We ran HSE06 hybrid DFT on an Al-for-Ti substitution in tetragonal strontium titanate (charge 0, spin 1/2, about C1 symmetry, nucleus: Sr with 12 O at 2.65 to 2.86 Å, 2.79 Å from the atom with the most spin, mean of 2 alike) (remark: this charge is never the stable one; some of the distortion may be the host's own) and found that its quadrupole coupling eQVzz/h of ⁸⁷Sr is 9.57 MHz, its field-gradient asymmetry η is 0.63, its net spin on the atom (in its Voronoi cell) is -0.002 electrons, its net s spin on the atom (in its PAW sphere) is -0.002 electrons and its net d spin on the atom (in its PAW sphere) is -0.002 electrons.